First-principles data

r²SCAN predicts that Li2CaHfO4 (space group I-4m2) has an enthalpy of formation of -3.01 eV per atom.

r²SCAN predicts that Y2Be2SiO7 (space group #113) has an enthalpy of formation of -3.45 eV per atom.

r2SCAN+rVV10 predicts that Lu4CuTe8 (space group #6) has an enthalpy of formation of -1.14 eV per atom.

HSE06 predicts that SrGeTeO6 (space group #149) has an enthalpy of formation of -1.84 eV per atom.

r²SCAN gives BaCuP (space group #194) an enthalpy of formation of -0.89 eV per atom.

PBE predicts that Th2SbN2 (space group #139) has an enthalpy of formation of -1.52 eV per atom.

r²SCAN gives LaMgCuP2 (space group #156) an enthalpy of formation of -1.06 eV per atom.

r2SCAN+rVV10 gives EuSn3I8 (space group #166) an enthalpy of formation of -0.85 eV per atom.

r2SCAN+rVV10 predicts that Ba2CrN3 (space group #2) has an enthalpy of formation of -1.11 eV per atom.

optB86b-vdW gives K2PbI2F2 (space group #139) an enthalpy of formation of -1.89 eV per atom.

r²SCAN predicts that Au2BeSn (space group #123) has an enthalpy of formation of 0.03 eV per atom.

r²SCAN gives PtP2 (space group C2/c) an enthalpy of formation of -0.68 eV per atom.